DFT results

NiPtCo₃Fe₅ [Amm2, No. 38], -2% biaxial strain in the (001) plane by DFT-PBEsol => calculated band gap E_g 0.00 eV
Co₃Ti₃Ge₂Si [P6̄, No. 174] by MACE-MPA-0 (machine-learned potential) => ΔH_f -0.66 eV atom⁻¹
Hg2SSe [P-4m2] by PET-MAD-S 1.6 (machine-learned potential) => volume per atom 27.9 Å^3/atom
Cd2STe [P3m1] by DFT-PBEsol (remark: without LO-TO splitting) => highest optical phonon frequency at Γ 258 cm-1
H2CdGeO4 [Pm], -2% biaxial strain in the (001) plane by DFT (r2SCAN) => CBM effective mass 0.28 m₀
TaVS5 [Pm], on the lattice of TaNbS5 by DFT-PBE => calculated band gap E_g 0.00 eV
NbWO4 [Cmmm], +2.4% biaxial strain in the (001) plane by DFT-PBEsol => maximum distance from W to its first-shell neighbors 2.046 Å, out-of-plane strain ε_⊥ for the (001) orientation -1.573 %
Cd₃ICl₅, ultrathin sheet by DFT-PBEsol (remark: doubtful) => directionally averaged hole effective mass (harmonic mean) 1.246 m₀
anti-CdCl2-type dicesium oxide, at 2 GPa by DFT-PBE => directionally averaged hole effective mass (harmonic mean) 1.610 m₀
Fe₂LaGeSi [P4/nmm, No. 129] by DFT-PBE => magnetization M 0.52 μB per atom
ordered Ge₀.₂₅Si₀.₇₅O₂ [P4̄, No. 81], +3% uniaxial strain along [100], other dimensions held by GLLB-SC => CBM effective mass 0.69 m₀
RuNb [Cmmm, No. 65] by DFT-PBE => N(E) within ~0.2 eV of E_F 1.200 states/eV per atom, average Fermi velocity 4.580 10⁵ m/s